Task: estimate the r2SCAN+rVV10 result for a (11-20)-oriented Ca₂MgTe₃ surface (R-3m).
Answer: surface energy σ 0.68 J/m²

Task: estimate the DFT-r2SCAN result for a (001)-oriented Sr₂Bi₂ZnTi₃O₁₂ surface (Cm) (remark: may be polar).
Answer: surface energy σ 1.08 J/m²